Simulation summary

Q: What does LAK on r2SCAN geometries give for an H atom (of a hydroxyl; nearest O at 0.970 and 2.24 Å; its O has In at 2.19 Å (which has 5 O), In at 2.30 Å (6 O)) at interstitial H (charge -1; as a hydroxyl; nearest metals In at 2.5 Å, In at 2.7 Å, Ga at 2.9 Å, In at 3.0 Å and Ga at 3.0 Å) in a-InGaZnO4 at a low density of 5.53 g/cm³ (remark: such values missed their lab check, which had only other elements; a learned potential made the glass; it may ionize in a larger cell; metals trap two of the electrons, and in HSE06 such forms are almost never as stable as charge +1)?
A: The quadrupole coupling C_Q of ²H is 0.291 MHz and the field-gradient asymmetry η is 0.07.

Task: estimate the r²SCAN result for an H atom (of a hydroxyl; nearest O at 0.985 and 1.85 Å; its O has In at 2.13 Å (which has 6 O), In at 2.16 Å (5 O), Ga at 2.28 Å (6 O)) at interstitial H (charge +1; as a hydroxyl; nearest metals In at 2.6 Å, Ga at 2.8 Å, In at 2.8 Å, Ga at 3.0 Å and Ga at 3.0 Å) in amorphous indium-gallium oxide (1:1 In:Ga) (remark: such values missed their lab check, which had only other elements; a learned potential made the glass).
Answer: quadrupole coupling C_Q of ²H 0.231 MHz and field-gradient asymmetry η 0.03

Q: What does r²SCAN give for an H atom (of a hydroxyl; nearest O at 1.017 and 1.61 Å; its O has Ga at 1.96 Å (which has 4 O), Zn at 1.99 Å (4 O), Zn at 2.14 Å (4 O)) at interstitial H (charge -1; as a hydroxyl; nearest metals Ga at 2.4 Å, Zn at 2.5 Å, Zn at 2.5 Å, Zn at 2.7 Å and Ga at 2.7 Å) in amorphous In-Ga-Zn oxide (In:Ga:Zn = 1:3:2) (remark: such values missed their lab check, which had only other elements; a learned potential made the glass; metals trap two of the electrons, and in HSE06 such forms are almost never as stable as charge +1; includes a lasting rearrangement of the glass)?
A: The quadrupole coupling C_Q of ²H is 0.156 MHz and the field-gradient asymmetry η is 0.04.

Q: What does r²SCAN give for an H atom (neighbours Zn at 1.68 Å (which has 3 O), Zn at 1.69 Å (3 O); nearest O at 2.56 and 2.65 Å) at interstitial H (charge -1; as H on metal; nearest metals Zn at 1.7 Å, Zn at 1.7 Å, In at 2.5 Å, Ga at 3.0 Å and Zn at 3.2 Å) in amorphous indium gallium zinc oxide with an atomic ratio of In:Ga:Zn = 2:1:1 (remark: such values missed their lab check, which had only other elements; a learned potential made the glass; usually not the lowest form at this charge)?
A: The quadrupole coupling C_Q of ²H is 0.073 MHz and the field-gradient asymmetry η is 0.26.

Task: estimate the r²SCAN result for an H atom (of a hydroxyl; nearest O at 0.977 and 1.91 Å; its O has Ga at 1.85 Å (which has 4 O), Zn at 2.03 Å (4 O), Zn at 2.47 Å (3 O)) at interstitial H (charge -1; as a hydroxyl; nearest metals Ga at 2.5 Å, Ga at 2.5 Å, Zn at 2.5 Å, Zn at 2.6 Å and Zn at 2.8 Å) in amorphous gallium-zinc oxide (1:1 Ga:Zn) (remark: such values missed their lab check, which had only other elements; a learned potential made the glass; metals trap two of the electrons, and in HSE06 such forms are almost never as stable as charge +1).
Answer: quadrupole coupling C_Q of ²H 0.248 MHz and field-gradient asymmetry η 0.05

Q: What does r²SCAN give for an H atom (of a hydroxyl; nearest O at 0.969 and 2.32 Å; its O has Ga at 2.15 Å (which has 5 O), In at 2.19 Å (6 O), In at 2.27 Å (3 O)) at interstitial H (charge -1; as a hydroxyl; nearest metals In at 2.6 Å, Ga at 2.6 Å, In at 2.6 Å, Ga at 2.9 Å and Ga at 3.3 Å) in amorphous In-Ga-Zn oxide (In:Ga:Zn = 1:2:1) (remark: such values missed their lab check, which had only other elements; a learned potential made the glass; metals trap two of the electrons, and in HSE06 such forms are almost never as stable as charge +1; includes a lasting rearrangement of the glass)?
A: The quadrupole coupling C_Q of ²H is 0.288 MHz and the field-gradient asymmetry η is 0.01.

Q: What does HSE06 on r2SCAN geometries give for an H atom (of a hydroxyl; nearest O at 0.968 and 2.22 Å; its O has Zn at 2.05 Å (which has 4 O), Zn at 2.09 Å (4 O), Zn at 2.13 Å (5 O)) at interstitial H (charge +1; as a hydroxyl; nearest metals Zn at 2.3 Å, Zn at 2.4 Å, Zn at 2.5 Å, Zn at 2.6 Å and Zn at 2.7 Å) in amorphous indium-zinc oxide (1:3 In:Zn) (remark: such values missed their lab check, which had only other elements; a learned potential made the glass)?
A: The quadrupole coupling C_Q of ²H is 0.298 MHz and the field-gradient asymmetry η is 0.01.

Task: estimate the LAK on r2SCAN geometries result for an H atom (of a hydroxyl; nearest O at 1.006 and 1.66 Å; its O has Zn at 2.04 Å (which has 4 O), In at 2.17 Å (5 O), In at 2.25 Å (6 O)) at interstitial H (charge -1; as a hydroxyl; nearest metals Zn at 2.7 Å, In at 2.8 Å, In at 2.8 Å, In at 2.8 Å and Zn at 2.9 Å) in amorphous indium gallium zinc oxide with an atomic ratio of In:Ga:Zn = 5:1:3 (remark: such values missed their lab check, which had only other elements; a learned potential made the glass; it may ionize in a larger cell; metals trap two of the electrons, and in HSE06 such forms are almost never as stable as charge +1; includes a lasting rearrangement of the glass).
Answer: quadrupole coupling C_Q of ²H 0.178 MHz and field-gradient asymmetry η 0.03

Q: What does r²SCAN give for an H atom (neighbours Zn at 1.77 Å (which has 3 O), Zn at 1.84 Å (3 O), Zn at 1.84 Å (3 O); nearest O at 2.92 and 2.97 Å) at an O vacancy holding one H (charge +1; as H on metal; the missing O was bonded to 1 Ga and 3 Zn; nearest metals Zn at 1.7 Å, Zn at 1.9 Å, Zn at 2.2 Å, Ga at 2.9 Å and Zn at 2.9 Å) in amorphous In-Ga-Zn oxide (In:Ga:Zn = 1:3:6) (remark: such values missed their lab check, which had only other elements; a learned potential made the glass)?
A: The quadrupole coupling C_Q of ²H is -0.040 MHz and the field-gradient asymmetry η is 0.54.

Q: What does r²SCAN give for an H atom (of a hydroxyl; nearest O at 1.015 and 1.57 Å; its O has Zn at 2.05 Å (which has 4 O), In at 2.16 Å (6 O), In at 2.16 Å (6 O)) at interstitial H (charge +1; as a hydroxyl; nearest metals Zn at 2.2 Å, Zn at 2.3 Å, In at 2.7 Å, In at 2.7 Å and In at 2.8 Å) in amorphous indium gallium zinc oxide with an atomic ratio of In:Ga:Zn = 4:1:1 (remark: such values missed their lab check, which had only other elements; a learned potential made the glass; includes a lasting rearrangement of the glass)?
A: The quadrupole coupling C_Q of ²H is 0.161 MHz and the field-gradient asymmetry η is 0.05.

Task: estimate the HSE06 on r2SCAN geometries result for an H atom (of a hydroxyl; nearest O at 1.004 and 1.56 Å; its O has In at 2.19 Å (which has 5 O), In at 2.24 Å (7 O), In at 2.28 Å (6 O)) at interstitial H (charge -1; as a hydroxyl; nearest metals In at 2.4 Å, In at 2.5 Å, In at 2.6 Å, In at 2.8 Å and In at 3.1 Å) in am-In2O3 (remark: such values missed their lab check, which had only other elements; a learned potential made the glass; the structure isn't a minimum in HSE06; metals trap two of the electrons, and in HSE06 such forms are almost never as stable as charge +1; includes a lasting rearrangement of the glass).
Answer: quadrupole coupling C_Q of ²H 0.184 MHz and field-gradient asymmetry η 0.10

Q: What does HSE06 on r2SCAN geometries give for an H atom (of a hydroxyl; nearest O at 0.969 and 2.30 Å; its O has Zn at 1.95 Å (which has 5 O), Ga at 1.96 Å (5 O)) at interstitial H (charge -1; as a hydroxyl; nearest metals Zn at 2.4 Å, Ga at 2.4 Å, Ga at 2.9 Å, Ga at 3.1 Å and Ga at 3.6 Å) in amorphous Ga-Zn oxide (Ga:Zn = 5:1) (remark: such values missed their lab check, which had only other elements; a learned potential made the glass; metals trap two of the electrons, and in HSE06 such forms are almost never as stable as charge +1; includes a lasting rearrangement of the glass)?
A: The quadrupole coupling C_Q of ²H is 0.287 MHz and the field-gradient asymmetry η is 0.09.

Q: What does LAK on r2SCAN geometries give for an H atom (of a hydroxyl; nearest O at 0.985 and 1.79 Å; its O has Ga at 1.85 Å (which has 4 O), Ga at 2.16 Å (5 O)) at an O vacancy holding two H (charge +2; as one H on metal and a hydroxyl; the missing O was bonded to 3 Ga; nearest metals Ga at 1.8 Å, Ga at 1.8 Å, Ga at 2.6 Å, Ga at 3.1 Å and Ga at 3.5 Å) in am-Ga2O3 (remark: such values missed their lab check, which had only other elements; a learned potential made the glass)?
A: The quadrupole coupling C_Q of ²H is 0.228 MHz and the field-gradient asymmetry η is 0.11.

Task: estimate the r²SCAN result for an H atom (of a hydroxyl; nearest O at 0.963 and 2.36 Å; its O has In at 2.14 Å (which has 6 O), In at 2.15 Å (5 O)) at interstitial H (charge -1; as a hydroxyl; nearest metals In at 2.6 Å, In at 2.6 Å, In at 2.8 Å, Zn at 3.1 Å and In at 3.2 Å) in amorphous In-Ga-Zn oxide (In:Ga:Zn = 2:2:1) (remark: such values missed their lab check, which had only other elements; a learned potential made the glass; metals trap two of the electrons, and in HSE06 such forms are almost never as stable as charge +1; includes a lasting rearrangement of the glass).
Answer: quadrupole coupling C_Q of ²H 0.310 MHz and field-gradient asymmetry η 0.03

Q: What does HSE06 on r2SCAN geometries give for an H atom (neighbours Zn at 1.85 Å (which has 3 O), In at 1.89 Å (4 O), In at 2.21 Å (5 O); nearest O at 2.70 and 2.74 Å) at an O vacancy holding two H (charge +2; as one H on metal and a hydroxyl; the missing O was bonded to 2 In and 2 Zn; nearest metals Zn at 1.9 Å, In at 2.0 Å, In at 2.3 Å, Zn at 3.0 Å and Zn at 3.5 Å) in amorphous indium-zinc oxide (1:2 In:Zn) (remark: such values missed their lab check, which had only other elements; a learned potential made the glass)?
A: The quadrupole coupling C_Q of ²H is 0.040 MHz and the field-gradient asymmetry η is 0.76.

Q: What does r²SCAN give for an H atom (of a hydroxyl; nearest O at 0.970 and 2.37 Å; its O has Zn at 2.02 Å (which has 4 O), In at 2.21 Å (6 O), Zn at 2.26 Å (5 O)) at interstitial H (charge +1; as a hydroxyl; nearest metals Zn at 2.5 Å, Zn at 2.7 Å, Zn at 2.8 Å, In at 2.9 Å and Ga at 3.6 Å) in amorphous indium gallium zinc oxide with an atomic ratio of In:Ga:Zn = 4:2:3 (remark: such values missed their lab check, which had only other elements; a learned potential made the glass)?
A: The quadrupole coupling C_Q of ²H is 0.288 MHz and the field-gradient asymmetry η is 0.01.